thermal ALD of NiAl on Al/Ni-terminated NiAl(110) from NiCl2, then AlH3(N(CH3)3), doses: 10 Pa for 2 s then 100 Pa for 10 s, with 5 s purges by a mean-field microkinetic model on optB88-vdW//rev-vdW-DF2 (worse than guessing on published processes) (remark: this model missed its lab check; growth from the precursor alone may be false; the cycles deposit an excess of the co-reactant's metal, off the film's composition; the amount may depend on the film's assumed reach; the co-reactant alone keeps depositing its own metal) -> net Al growth per cycle (200 °C) 7.6e+06 atoms/nm², net Ni growth per cycle (200 °C) 28 atoms/nm²
step in which surface-bound Al(CH3CH(CH2)CH3)3 and TiBr4 react to leave Al(CH3CH(CH2)CH3)3Br and TiBr3 bound to the aluminum-terminated (110) face of gamma-TiAl by rev-vdW-DF2 (remark: this method puts whole depositions too far uphill) -> reaction energy (each species adsorbed separately) 0.16 eV
Ru(0001), with a full layer of H in fcc hollows, O atom (bonded to Ru, and to Ru of the surface; one of 2 alike) of intact adsorbed RuO4, coverage 0.99 per nm² by r²SCAN ΔSCF on r²SCAN+rVV10 geometries (remark: its lab check passed, but had no case like this; at best metastable, as a reacted form is lower) -> core-level O 1s binding energy (from the Fermi level, calibrated to one measured line) 529.37 eV
α-cristobalite SiO2(101) surface with 4.9 single silanols/nm², etch step (*O)3Sn(OH) + HF(g) + H2O(g) → (*O)3SnF + H2O(g) + H2O(g) (HF replacing OH, with H2O as the proton's relay; Sn in place of the reacting Si atom), 1.63 nm² cell by r²SCAN+rVV10 (remark: the saddle covers only a later part of the step) -> change in the cell's outward dipole (at the transition state, from the surface before the step) -0.06 e Å
ZnInGaO4 (R3m), vanadium incorporated on the Zn sublattice, ordered model, charge +3, no free-carrier scattering, 1e20 defects/cm³, averaged over directions by HSE06 (partly with r²SCAN force constants) + T-matrix and Boltzmann transport (remark: the same calculation in r2SCAN missed its lab check on dopants that give free carriers; the real, disordered material conducts heat much less well) -> lattice thermal conductivity at 300 K (with only the defect's mass change) 25.2 W/(m K)
gaseous InCl3(OH2), name: aquatrichloroindium by binary-encounter-Bethe (BEB) theory on Hartree-Fock orbitals with an ωB97M-V threshold (remark: not checked against measurements) -> total electron-impact ionization cross section at 100 eV 14.6 Å², total electron-impact ionization cross section at 200 eV 11.8 Å², total electron-impact ionization cross section at 500 eV 7.05 Å², total electron-impact ionization cross section at 1000 eV 4.32 Å²
pristine (0001) facet of β-phase Si3N4, Cl atom (in Cl3Si; bonded to Si; one of 2 alike) of reacted SiCl4 (split into Cl3Si (on N and Si) and Cl (on Si)), coverage 0.67 per nm² by PBEsol ΔSCF on r²SCAN+rVV10 geometries (remark: its lab check passed, but had no case like this; the surface is metastable, as it has a lower form; other products may be lower) -> core-level Cl 2p3/2 binding energy (from the vacuum level of the adsorbate-free surface, calibrated to one measured line) 205.61 eV
isolated neutral Ti–Tl atom pair, lowest electronic state found, relative to the separate atoms by scalar-relativistic LDA (remark: not checked against measurements) -> interaction energy (0.3 Å apart) 9964.8 eV, interaction energy (0.35 Å apart) 6668.7 eV, interaction energy (0.4 Å apart) 4568.9 eV, interaction energy (0.45 Å apart) 3223.9 eV, interaction energy (0.5 Å apart) 2343.4 eV, interaction energy (0.6 Å apart) 1308.0 eV
Mo(110) slab with a p(2×1) array of O adatoms in threefold-coordinated hollows (½ monolayer), O atom (bonded to H and C, and to 2 Mo of the surface) of intact adsorbed EtOH, coverage 0.89 per nm² by RPBE ΔSCF on r²SCAN+rVV10 geometries (remark: not checked against measurements) -> core-level O 1s binding-energy shift (relative to O bonded to H and C in gaseous EtOH, after adding the adsorbate-free surface's work function) 0.00 eV
polar orthorhombic (Pca21) Hf0.5Zr0.5O2 with Sc on 6.25% of the cation sites, compensating vacancies on 1.56% of the O sites and uncompensated vacancies on 3.12% of the O sites, stress-free, one quasi-random Hf15Zr15Sc2O61 cell by HSE06 (remark: not checked against measurements) -> Hill bulk modulus 204 GPa, Hill shear modulus 102 GPa
amorphous SiOₓ with x = 1.5 (modelled as Si44O66), reaction Si-Si + HF → Si-F + H-Si of one molecule with one Si-Si bond, lowest found in a search over such bonds by PBE0-D3(BJ) on r²SCAN+rVV10 geometries (remark: barely checked against measurements; the glass is a bond-switching model; probably about 0.2 eV too low, to judge by coupled cluster on molecules) -> transition-state energy (relative to the free gas and the empty glass) 0.84 eV
NbP (I41md), free-standing 0.5 nm thick (100) film, 3 atomic layers, 300 K, current along [010] by r2SCAN (remark: not checked against measurements; magnetic here, unlike the bulk, perhaps spuriously; functionals differ widely on its moments) -> ballistic conductance per width (Fermi level shifted by -0.2 eV) 3.76 G₀/nm, ballistic conductance per width (Fermi level shifted by -0.1 eV) 3.62 G₀/nm, ballistic conductance per width (Fermi level shifted by +0.1 eV) 2.46 G₀/nm, ballistic conductance per width (Fermi level shifted by +0.2 eV) 2.90 G₀/nm
a-GaZnO (Ga:Zn = 1:5), Zn atom (neighbours O at 1.97, 1.98, 1.98 and 2.00 Å; nearest metal Zn at 2.79 Å; 3.03 Å from the defect) at interstitial H (charge 0; as H on metal; nearest metals Zn at 1.7 Å, Zn at 1.7 Å, Ga at 2.9 Å, Zn at 3.0 Å and Zn at 3.1 Å) by r2SCAN (remark: a learned potential made the glass; the structure isn't a minimum in HSE06; the isotropic part lacks core polarization; this form is never the stable one in HSE06) -> isotropic ⁶⁷Zn hyperfine coupling -9.0 MHz, principal ⁶⁷Zn hyperfine value (smallest in size) -7.6 MHz, principal ⁶⁷Zn hyperfine value (middle in size) -8.7 MHz, principal ⁶⁷Zn hyperfine value (largest in size) -10.7 MHz
hydroxylated hexagonal La2O3(0001), with 10.0 OH per nm², C atom (in C2H5S; bonded to 2 H, C and S) of the adsorbed product of the step OH* + EtSH → SEt* + H2O, coverage 0.83 per nm² by HSE06 ΔSCF on r²SCAN+rVV10 geometries (remark: not checked against measurements; one of several forms of this termination; the surface is metastable, as it has a lower form; the product may have lower forms; a little less sure, as it converged slowly) -> core-level C 1s binding-energy shift (relative to C bonded to 2 H, C and S in gaseous EtSH) -2.21 eV
the gas-phase dissociation WF5(NH2)⁻ → WF5 + NH2⁻ by ωB97M-V//ωB97X-D3(BJ) (remark: not checked against measurements) -> dissociation energy at 0 K 5.33 eV
monolayer GeSe in the SnS structure, at +4% biaxial strain, relaxed from a polar start by r2SCAN (remark: not checked against measurements) -> valence band maximum relative to the vacuum above -5.312 eV, conduction band minimum relative to the vacuum above -3.439 eV
gaseous OsOF4, name: tetrafluorooxoosmium by PBE0-D3(BJ)//ωB97X-D3(BJ) (remark: not checked against measurements) -> vertical ionization energy 11.23 eV, adiabatic ionization energy 10.89 eV, vertical electron affinity 2.50 eV, adiabatic electron affinity 3.28 eV, anion vertical detachment energy 3.94 eV
AlN(10-10), with one NH2 on each top Al and one H on each top N by r²SCAN on r²SCAN+rVV10 geometries -> electronic dielectric constant (in the middle of a thin slab, along its normal) 4.1
gaseous As(OMe)3, name: trimethoxyarsine by ωB97M-V//ωB97X-D3(BJ) -> O 2p share of the orbital emptied by vertical ionization 55 %, As 4p share of the orbital emptied by vertical ionization 19 %, As 4s share of the orbital emptied by vertical ionization 12 %, H 1s share of the orbital emptied by vertical ionization 6 %, C 2p share of the orbital emptied by vertical ionization 4 %, root-mean-square radius of the orbital emptied by vertical ionization 1.9 Å
fluorinated β-Ga2O3(010), with 2.9 terminal F and 8.7 bridging F per nm², surface F atom (bonded to 2 Ga; 0.2 Å below the surface's top heavy atom; one of 4 alike) by r²SCAN+rVV10 (remark: the surface is metastable, as it has a lower form) -> bond length F-Ga 1.94 Å
the fifth transition state in the aqueous cleavage of the Si-O bond of SiF3-OSi(NH2)3 (a cluster model of silicon oxynitride) by OH⁻, 3 further explicit waters, etchant at 1 mol/L, associative path; at this point: Si-O breaks by ωB97M-V/SMD//B3LYP-D4 -> Si-O Wiberg bond order (bond to the leaving group) 0.13, intrinsic atomic orbital charge on the central Si 1.95 e, intrinsic atomic orbital charge on the leaving O -1.02 e
the aqueous cleavage of the Si-Si bond of Si(SiH3)2(OH)-SiH3 (a cluster model of silicon) by water, 4 further explicit waters, in pure water, associative path by ωB97M-V/SMD//B3LYP-D4 (remark: this method missed its lab check) -> gas-phase electronic part of the Gibbs energy barrier at 25 °C 150.2 kJ/mol, continuum solvation part of the Gibbs energy barrier at 25 °C -98.3 kJ/mol, zero-point part of the Gibbs energy barrier at 25 °C -2.0 kJ/mol, thermal enthalpy part of the Gibbs energy barrier at 25 °C -1.9 kJ/mol, entropic (-TΔS) part of the Gibbs energy barrier at 25 °C 54.1 kJ/mol
first transition state in the aqueous cleavage of the Si-C bond of Si(OH)3-CH2SiH3 (a cluster model of SiC or SiCO) by F⁻, 3 further explicit waters, etchant at 1 mol/L, associative path; at this point: Si-F forms by ωB97M-V/SMD//B3LYP-D4 -> Si-C Wiberg bond order (bond to the leaving group) 0.75, intrinsic atomic orbital charge on the central Si 1.80 e, intrinsic atomic orbital charge on the leaving C -1.12 e, Si-F Wiberg bond order (forming bond) 0.24
monoclinic (P21/c) ZrO2 with Sr on 3.12% of the cation sites and compensating vacancies on 1.56% of the O sites, clamped to the polar phase's (001) plane at 0% biaxial strain, in its own lowest orientation, one quasi-random Zr31SrO63 cell by PBEsol (remark: not checked against measurements) -> mean static permittivity (at fixed strain) 20.7, static permittivity normal to the film (at fixed strain, with its long axis along the film's normal and its twofold axis in the film's plane) 17.3, mean optical permittivity 5.26, lowest principal static permittivity (at fixed strain) 17.0, middle principal static permittivity (at fixed strain) 22.3, highest principal static permittivity (at fixed strain) 22.8